Calculated properties

formula & symmetry & theory & result \\
\hline
monoclinic CoAu$_{3}$Sn$_{6}$ & P2$_{1}$/c, monoclinic & DFT (r2SCAN) & average volume per atom 22.4 Å^3/atom \\
monoclinic Rb$_{2}$NpI$_{4}$Br$_{2}$ & C2/m, monoclinic & hybrid DFT (HSE06) & calculated VBM–CBM gap 2.21 eV \\
orthorhombic La$_{2}$CuAu$_{3}$ & Fmmm, orthorhombic & DFT (r2SCAN) & CIELAB lightness L* 76; redness (a*) 13; color parameter b* 4; CIELAB chroma 14 \\
Al$_{2}$Cu$_{4}$CrTi & No. 123 & DFT (r2SCAN) & Bader volume averaged over Ti sites 10.0 Å³; Bader volume averaged over Cr sites 11.8 Å³; Bader volume averaged over Cu sites 16.6 Å³; Bader volume averaged over Al sites 9.0 Å³ \\